Calculated properties

## Rb3YNp2Se6 (C2/m, #12)
r2SCAN+rVV10 results
mean electron mass: 0.50 electron masses

## CaPtAl11 (C2/m, #12)
DFT (r2SCAN) results
states at the Fermi level: 0.37 per eV per atom

## natrochalcite-type RbCu2H3Se2O10
r2SCAN+U results
mean Bader charge (Rb): 0.90 e
mean Bader charge (Cu): 1.33 e
mean Bader charge (H): 0.63 e
mean Bader charge (Se): 2.97 e
mean Bader charge (O): -1.14 e

## Ga2SiO4F2 (Pnma, #62)
r2SCAN shifted to the HSE06 gap results
onset of direct absorption at 1 per μm: 7.06 eV
calculated onset above band gap: 0.93 eV
onset of direct absorption at 10 per μm: 7.70 eV
direct absorption at 589 nm: 0.00 per μm
efficiency of an ideal solar cell 0.5 μm thick by direct absorption: 0.0 %